We ran r²SCAN on monoclinic Hf2Mn (C2/m) (remark: doubtful: a missing or small moment may come from starting with too little spin, or none) and found that its formation energy from the elements is 0.1 eV/atom. We ran HSE06+D3(BJ) on monoclinic Te3Se4 (C2/m) (remark: doubtful: it includes the strain energy of another functional's geometry) and found that its formation energy from the elements is 0.1 eV/atom. When monoclinic Ge2Sn2S3Te (Cm) is calculated with PET-MAD-S 1.6 (machine-learned potential) (remark: doubtful: it relaxed to a cell whose proportions differ from the given one's by over 8%), the formation energy from the elements is -0.2 eV/atom. We ran HSE on tetragonal Ta2Co9Ni (P4/mmm) and found that its formation energy from the elements is -0.1 eV/atom. When LiZrCoSi (P-43m) is calculated with r²SCAN, the formation energy from the elements is -0.4 eV/atom. When monoclinic Ru4NiAl5 (C2/m) is calculated with GGA-PBEsol, the formation energy from the elements is -0.7 eV/atom. When monoclinic Mg3SnSi2O8 (C2/m) is calculated with SCAN (remark: doubtful: it includes the strain energy of another functional's geometry), the formation energy from the elements is -2.7 eV/atom. When trigonal Ti3SbO2 (P-3m1) is calculated with r²SCAN, the formation energy from the elements is -1.7 eV/atom. When ZrTi5Sn2O (Cm) is calculated with HSE (remark: doubtful: it includes the strain energy of another functional's geometry), the formation energy from the elements is -0.9 eV/atom. We ran HSE on Pb4Zn2Se5Te (P3m1) (remark: doubtful: it includes the strain energy of another functional's geometry) and found that its formation energy from the elements is -0.5 eV/atom. When Sr2ZrNbO6 (I4/m) is calculated with r²SCAN, the formation energy from the elements is -3.3 eV/atom. We ran GGA-PBEsol on Ba4Ru2SO7 (C2/m) and found that its formation energy from the elements is -1.9 eV/atom.